First-principles data

Calculations on the Si$_{Al}$-Ti$_{Al}$ associate in aluminium nitride (AlN) (charge +1, spin 1/2, about C1 symmetry, nucleus: Al with 4 N at 1.88 to 1.89 Å, 3.14 Å from the atom with the most spin) with HSE06 (remark: the isotropic part lacks core polarization) yield an a$_{iso}$(²⁷Al) of 9.59 MHz and a ²⁷Al dipolar hyperfine coupling b (A$_∥$ = a$_{iso}$ + 2b) of 0.88 MHz.

With HSE06, we obtain for the C$_{Al}$-Hf$_{Al}$ associate in alpha-aluminium oxide (charge +1, spin 1/2, about C3 symmetry, nucleus: Al with 6 O at 1.77 to 2.21 Å, 3.0 Å from the atom with the most spin, mean of 3 alike) (remark: this charge is never the stable one; the isotropic part lacks core polarization) an a$_{iso}$(²⁷Al) of 6.32 MHz and a ²⁷Al dipolar hyperfine coupling b (A$_∥$ = a$_{iso}$ + 2b) of 1.12 MHz.